DFT results

r2SCAN ΔSCF on r2SCAN+rVV10 geometries gives an O atom (in C9H21O3Ti; bonded to C and Ti; one of 2 alike) of the adsorbed product of the step O-H* + Ti(OiPr)4 → O-Ti(OiPr)3* + iPrOH on hydroxylated wurtzite ZnO(0001) (5.6 bridging OH/nm²) (coverage 0.92 per nm²) (remark: its lab check passed, but had no case like this; the slab has an unscreened polarization field; the product may have lower forms) a final-state contribution to the O 1s core-level shift relative to the substrate peak of 0.83 eV.

PBEsol ΔSCF on HSE06 geometries gives an O atom (bonded to 2 Si at 1.60 to 1.71 Å with an angle of 140°; 3.0 Å from the defect's centre; 1.8 Å into the amorphous SiO2 from the interface) at interstitial O (charge -1; spin moment 1 μB; 4.1 Å into the amorphous SiO2 from the interface) in a stack of SiO2 on Si(001) under 1.5% biaxial compression (remark: atoms' shifts narrowly missed their lab check; one small model of the interface; includes a wider rearrangement of the stack; atoms move off their sites; a lower structure may be missing) an O 1s ΔBE, final-state part (with defect minus without, same atom) of -0.85 eV.